- SrTiO3–LaAlO3 perovskite superlattice with (001) orientation, 2 and 2 cation planes in turn, stress-free: GGA-PBEsol (remark: not checked against measurements) E_form from 0.5 perovskite-type SrTiO3 and 0.5 perovskite-type LaAlO3 35.7 meV per formula unit